{"compound": "Si2N2O(010)–Ir(111) interface", "method": "r²SCAN+rVV10 with HSE06 band edges", "electron barrier [eV]": 4.53}
{"compound": "Pt2Si(112) on a Sb2S3(100) substrate", "method": "r²SCAN+rVV10 with HSE06 band edges", "remark": "this method failed a lab check: a barrier's change between two metals on one substrate", "electron barrier [eV]": 0.65, "hole barrier [eV]": 1.14}
{"compound": "K/diamond(100)", "method": "r²SCAN with HSE06 band edges", "remark": "this method failed its lab check", "electron barrier [eV]": 3.93, "hole barrier [eV]": 1.37}
{"compound": "Pnnm CrB4(101) on Pm-3m SrMnO3(100)", "method": "r²SCAN+rVV10 with HSE06 band edges", "remark": "this method failed a lab check: a barrier's change between two metals on one substrate", "electron barrier [eV]": 0.74, "hole barrier [eV]": 1.21}
{"compound": "TaSi2(10-10) on an AgScSe2(10-10) substrate", "method": "r²SCAN+rVV10 with HSE06 band edges", "remark": "this method failed a lab check: a barrier's change between two metals on one substrate", "electron barrier [eV]": 0.74, "hole barrier [eV]": 0.61}
{"compound": "MoSi2(101) on a CuInS2(101) substrate", "method": "r²SCAN+rVV10 with HSE06 band edges", "remark": "this method failed a lab check: a barrier's change between two metals on one substrate", "electron barrier [eV]": 0.07, "hole barrier [eV]": 1.11}
{"compound": "Ti3AlN(110) on a tetragonal PbTiO3(100) substrate", "method": "r²SCAN+rVV10 with HSE06 band edges", "remark": "this method failed a lab check: a barrier's change between two metals on one substrate", "electron barrier [eV]": 0.29, "hole barrier [eV]": 2.57}
{"compound": "Ni3Sn4 on GaN(0001)", "method": "r²SCAN with HSE06 band edges", "remark": "this method failed its lab check", "electron barrier [eV]": 1.03, "hole barrier [eV]": 2.12}